First-principles data

Ru4SiP in Pmn21 was studied in r2SCAN (remark: the magnetic order is undecided), where its net magnetic moment μ equals 0.1 μB per atom. orthorhombic Cs3LuAs2 (001) in Immm, No. 71 was studied in r2SCAN+rVV10 (remark: perhaps lowered by a distortion), where its surface formation energy equals 0.2 J/m^2.